First-principles data

Formula & Symmetry & System & Theory & Result \\
\hline
YZnSn & P6$_3$/mmc & cadmium substituting for tin (Cd$_{Sn}$), substitution level 1/12 & HSE06 hybrid DFT & density of states within about 0.4 eV of the Fermi level 0.167 states/eV per atom \\
CaYTeSe & R3m & neutral Y-on-Te antisite, 28-atom cell & r2SCAN meta-GGA & density of states within about 0.4 eV of the Fermi level 0.469 states/eV per atom \\
Zr$_2$Ni$_3$CuGa$_2$ & P3m1 & lead substituting for gallium (Pb$_{Ga}$) (next to 3 Cu and 3 Ni), substitution level 1/8 & HSE06 hybrid DFT & density of states within about 0.4 eV of the Fermi level 0.413 states/eV per atom \\
TaCo$_4$Cu & F$\bar{4}$3m & - & r2SCAN-L & density of states within about 0.4 eV of the Fermi level 1.110 states/eV per atom; spin polarisation near the Fermi level -47.48 %; largest spin moment on one atom 1.168 μB \\
Au6Ag5Ge & Immm & neutral Ag vacancy (site 2 of 3), 36-atom cell & DFT (PBEsol) & density of states within about 0.4 eV of the Fermi level 0.313 states/eV per atom \\
Co2ZrSi2 & I4/mmm & - & HISS & density of states within about 0.4 eV of the Fermi level 0.268 states/eV per atom \\
WMn$_2$Ga & Fm$\bar{3}$m & neutral vacant manganese site (Va$_{Mn}$), supercell size: 32 atoms & r2SCAN meta-GGA & density of states within about 0.4 eV of the Fermi level 0.481 states/eV per atom; spin polarisation near the Fermi level -7.10 %; net spin moment of the cell 38.7 μB; largest spin moment on one atom 3.394 μB \\
CaMg$_{11}$Pd & C2/m & cadmium substituting for magnesium (Cd$_{Mg}$) (next to 10 Mg), doped with 4.55% cadmium & r2SCAN meta-GGA & density of states within about 0.4 eV of the Fermi level 0.446 states/eV per atom \\
IrCo3Si2 & Pmc21 & neutral Ir-on-Co antisite (next to 4 Si), 24-atom cell & r2SCAN+rVV10 & density of states within about 0.4 eV of the Fermi level 0.570 states/eV per atom; spin polarisation near the Fermi level -34.51 %; net spin moment of the cell 10.07 μB; largest spin moment on one atom 1.474 μB \\
V6IrAl & Pm-3 & - & DFT-LDA & density of states within about 0.4 eV of the Fermi level 1.017 states/eV per atom \\
ZnWN$_2$ & P6$_3$mc & vanadium substituting for tungsten, substitution level 1/8 & DFT (PBEsol) & density of states within about 0.4 eV of the Fermi level 0.088 states/eV per atom \\
Mo$_{10}$Si$_5$P & C2 & neutral vacant molybdenum site (Va$_{Mo}$) (15-fold site), supercell size: 32 atoms & BEEF-vdW & density of states within about 0.4 eV of the Fermi level 0.660 states/eV per atom \\
GeSiC & P1 & neutral silicon antisite on the germanium site (Si$_{Ge}$) (site 4 of 4), supercell size: 48 atoms & DFT-LDA & density of states within about 0.4 eV of the Fermi level 0.150 states/eV per atom \\
Ni$_3$AuSn$_6$ & C2/m & - & DFT (PBEsol) & density of states within about 0.4 eV of the Fermi level 0.379 states/eV per atom \\
Hf$_2$Ti$_2$VN$_5$ & R$\bar{3}$m & neutral hafnium antisite on the vanadium site (Hf$_{V}$), supercell size: 40 atoms & rev-vdW-DF2 & density of states within about 0.4 eV of the Fermi level 0.432 states/eV per atom \\
Ca$_2$RhPt$_3$Si$_4$ & C222 & - & r2SCAN meta-GGA & density of states within about 0.4 eV of the Fermi level 0.367 states/eV per atom \\